DFT results

We ran ωB97M-V//ωB97X-D3(BJ) on the gas-phase dissociation Cu(hfac)2⁺ → Cu(hfac)⁺ + hfac (hfac: hexafluoroacetylacetonato) (remark: not checked against measurements; a ground state's spin is unsure) and found that its energy of dissociation at 0 K is 2.54 eV.
When the gas-phase dissociation Co(EtCp)(OH)⁺ → Co(EtCp)⁺ + OH is calculated with ωB97M-V//ωB97X-D3(BJ) (remark: not checked against measurements; a ground state's spin is unsure), the energy of dissociation at 0 K is 3.02 eV.
We ran ωB97M-V//ωB97X-D3(BJ) on the gas-phase dissociation Ti(OMe)4(AsH3)⁻ (in loosely held pieces) → Ti(OMe)3(AsH3) + OCH3⁻ (remark: not checked against measurements) and found that its energy of dissociation at 0 K is 3.12 eV.
When the gas-phase dissociation Co(CF3)(CO)4⁺ → Co(CO)4 + CF3⁺ is calculated with ωB97M-V//ωB97X-D3(BJ) (remark: not checked against measurements; the double hybrid and the other functionals disagree), the energy of dissociation at 0 K is 3.20 eV.
We ran ωB97M-V//ωB97X-D3(BJ) on the gas-phase dissociation MnCp(C2H4)(CO)2⁺ → MnCp(CO)2 + C2H4⁺ (remark: not checked against measurements; the double hybrid and the other functionals disagree; a ground state's spin is unsure) and found that its energy of dissociation at 0 K is 4.65 eV.
When the gas-phase dissociation Zr(NHtBu)(OMe)3⁻ → Zr(NHtBu)(OMe)2 + OCH3⁻ is calculated with ωB97M-V//ωB97X-D3(BJ) (remark: not checked against measurements; the ion is at best metastable), the energy of dissociation at 0 K is 2.87 eV.
We ran ωB97M-V//ωB97X-D3(BJ) on the gas-phase dissociation ScCl2(NEt2)⁻ → ScCl2⁻ + NEt2 (remark: not checked against measurements; unsure, as CCSD(T) disagrees) and found that its energy of dissociation at 0 K is 3.36 eV.
When the gas-phase dissociation Fe(CO)4(PMe3)⁺ → Fe(CO)4 + PMe3⁺ is calculated with ωB97M-V//ωB97X-D3(BJ) (remark: not checked against measurements; the double hybrid and the other functionals disagree; a ground state's spin is unsure), the energy of dissociation at 0 K is 3.16 eV.
When the gas-phase dissociation InCl2(iPr-amd)⁻ → InCl(iPr-amd) + Cl⁻ (iPr-amd: N,N'-diisopropylacetamidinato) is calculated with ωB97M-V//ωB97X-D3(BJ) (remark: not checked against measurements), the energy of dissociation at 0 K is 1.58 eV.
We ran ωB97M-V//ωB97X-D3(BJ) on the gas-phase dissociation Ta(CH2SiMe3)Cl4⁻ → Ta(CH2SiMe3)Cl3⁻ + Cl (remark: not checked against measurements; a ground state's spin is unsure) and found that its energy of dissociation at 0 K is 4.66 eV.
When the gas-phase dissociation NiH(dmamp)⁺ → Ni(dmamp)⁺ + H (dmamp: 1-dimethylamino-2-methyl-2-propoxo) is calculated with ωB97M-V//ωB97X-D3(BJ) (remark: not checked against measurements), the energy of dissociation at 0 K is 1.26 eV.
When the gas-phase dissociation WOCl4(thf)⁻ → WOCl3(thf)⁻ + Cl (thf: tetrahydrofuran) is calculated with ωB97M-V//ωB97X-D3(BJ) (remark: not checked against measurements; far from the other functionals; a ground state's spin is unsure), the energy of dissociation at 0 K is 4.18 eV.
We ran ωB97M-V//ωB97X-D3(BJ) on the gas-phase dissociation TeH(OtBu)⁺ → Te(OtBu) + H⁺ (remark: not checked against measurements; the ion is at best metastable) and found that its energy of dissociation at 0 K is 8.05 eV.
We ran ωB97M-V//ωB97X-D3(BJ) on the gas-phase dissociation W(C2Me2)(CO)5⁺ → W(CO)5⁺ + MeC≡CMe (C2Me2: 2-butyne) (remark: not checked against measurements; far from the other functionals) and found that its energy of dissociation at 0 K is 2.41 eV.
We ran ωB97M-V//ωB97X-D3(BJ) on the gas-phase dissociation MnCp(CO)2(CNMe)⁺ → MnCp(CO)(CNMe)⁺ + CO (CNMe: methyl isocyanide) (remark: not checked against measurements; far from the other functionals; the double hybrid and the other functionals disagree; a ground state's spin is unsure) and found that its energy of dissociation at 0 K is 0.88 eV.
When the gas-phase dissociation SbCl2(NHtBu)⁻ → SbCl(NHtBu) + Cl⁻ is calculated with ωB97M-V//ωB97X-D3(BJ) (remark: not checked against measurements), the energy of dissociation at 0 K is 1.40 eV.